Simulation summary

* orthorhombic MnO16Sb2Ti5 (space group Pmmm): r2SCAN+U theoretical density 5.05 g/cm^3, E_compound − E_competing phases 25 meV atom⁻¹
* tetragonal AsCd2I4Tl3 (space group P-4m2): r2SCAN+rVV10 theoretical density 6.61 g/cm^3, E_compound − E_competing phases 39 meV atom⁻¹, atomisation energy per atom 2.41 eV atom⁻¹
* δ1-MoN: r²SCAN theoretical density 9.06 g/cm^3, E_compound − E_competing phases 140 meV atom⁻¹, atomisation energy per atom 5.62 eV atom⁻¹, electronic DOS g(EF) 0.53 per eV per atom [measured: MoN (hexagonal): density = 9.2 g/cm³ (298 K)]
* triclinic F7NiRh (space group P-1): r2SCAN+U theoretical density 3.75 g/cm^3